First-principles data

r²SCAN run on NbPtAu (space group Cmcm), (001) surface, 11.6 Å film finished: density of states within about 0.2 eV of the Fermi level = 0.828 states/eV per atom
LDA run on tetragonal YMn2B2 (100) (space group I4/mmm), film 5.1 angstroms in thickness finished: density of states within about 0.2 eV of the Fermi level = 0.943 states/eV per atom, spin polarisation near the Fermi level = -16.43 %, largest spin moment on one atom = 2.600 μB
r²SCAN+D3(BJ)-ATM run on monoclinic Ca2ScCu9 (100) (space group C2/m), film 12.2 angstroms in thickness finished: density of states within about 0.2 eV of the Fermi level = 0.463 states/eV per atom
r²SCAN+SOC run on cubic Ti3Te (111) (space group Pm-3m), film 14.1 angstroms in thickness finished: density of states within about 0.2 eV of the Fermi level = 1.142 states/eV per atom
BLYP run on tetragonal Ti4In2C (001) (space group I4_1/amd), film 12.7 angstroms in thickness finished: density of states within about 0.2 eV of the Fermi level = 1.074 states/eV per atom
PBEsol run on cubic Mn8N (111) (space group Fm-3m), film 4.1 angstroms in thickness (remark: doubtful) finished: density of states within about 0.2 eV of the Fermi level = 1.072 states/eV per atom, spin polarisation near the Fermi level = -25.12 %, largest spin moment on one atom = 1.601 μB
PBEsol run on CeAl2Ge2 (space group P-3m1), (11-20) surface, 6.4 Å film finished: density of states within about 0.2 eV of the Fermi level = 1.860 states/eV per atom, spin polarisation near the Fermi level = 77.35 %, largest spin moment on one atom = 0.906 μB
r²SCAN run on Ca4PtAu, thin film exposing the (101) face, around 12 Å thick, {111} surface in the parent cubic setting, substitutional Sr on the outermost Ca sites finished: density of states within about 0.2 eV of the Fermi level = 0.310 states/eV per atom
AM05 run on monoclinic Zr3CoBi (space group P2_1/m) finished: density of states within about 0.2 eV of the Fermi level = 0.860 states/eV per atom
HSE12s run on orthorhombic BaPtAl2 (001) (space group Cmcm), film 7.3 angstroms in thickness (remark: doubtful) finished: density of states within about 0.2 eV of the Fermi level = 0.610 states/eV per atom
r²SCAN run on MnFeS3 (space group P21/m), (010) surface, 8.1 Å film finished: density of states within about 0.2 eV of the Fermi level = 0.422 states/eV per atom, spin polarisation near the Fermi level = 64.34 %, largest spin moment on one atom = 3.562 μB
PBEsol run on tetragonal ZrTiGe (001) (space group I4/mmm), film 7.4 angstroms in thickness finished: density of states within about 0.2 eV of the Fermi level = 1.228 states/eV per atom